Computed values

Formula & Space group & Case & Theory & V/N [Å3/atom] \\
\hline
WSi3C4 & Amm2 & -3% biaxial strain in the (001) plane & MACE-MPA-0 (machine-learned potential) & 10.9 \\
SrHgSi & P63/mmc & +1.6% uniaxial strain along [0001] & DFT-PBEsol & 25.7 \\
Pt3Ag2Cu & P-3m1 & - & DFT (LDA) & 14.5 \\
In2NaRbBr4 & P2/m & - & hybrid DFT (HSE06) & 36.5 \\
TiCu2Si & P4/mmm & - & r2SCAN+rVV10 & 12.9 \\
Cu6SnMoSe4S4 & Imm2 & - & PET-MAD-S 1.6 (machine-learned potential) & 21.0 \\
Al3Ga2InP6 & P3m1 & - & DFT (LDA) & 20.7 \\
InAu5Sb & P4/mmm & - & r2SCAN+rVV10 & 19.9 \\